Simulation summary

Calculations on the initial uptake of MoO2Cl2 after the inhibitor benzotriazole (100 Pa; a layer with a one-molecule gap in each cell wherever it stays) on bare Mo(110) versus amorphous Si$_3$N$_4$ with surface densities of 4.3 nm⁻² NH$_2$ and 4.3 nm⁻² NH (precursor partial pressure 10 Pa) with transition-state theory on optB88-vdW//r²SCAN+rVV10 (no better than guessing on published processes) (remark: r2SCAN+rVV10 missed its lab check on sticking probabilities; first steps on ideal surfaces, not a film's selectivity; one patch of a glass that a learned potential made; the limits are for a further step that takes 1 s or no time; the slab has a lower form; this approach missed its lab check on selectivity; uptake on Mo(110) may be too high; uptake on Si3N4 may be too low) yield a lower bound on log10 of the ratio of uptake rates, Mo(110) to Si$_3$N$_4$, at 250 °C of 4.7, a lower bound on log10 of the ratio of uptake rates, Mo(110) to Si$_3$N$_4$, at 400 °C of 4.6, a lower bound on log10 of the ratio of uptake rates, Mo(110) to Si$_3$N$_4$, at 550 °C of 4.4, an upper limit of log10(R_Mo(110)/R_Si$_3$N$_4$) for uptake at 250 °C of 7.9, an upper limit of log10(R_Mo(110)/R_Si$_3$N$_4$) for uptake at 400 °C of 7.1 and an upper limit of log10(R_Mo(110)/R_Si$_3$N$_4$) for uptake at 550 °C of 6.5.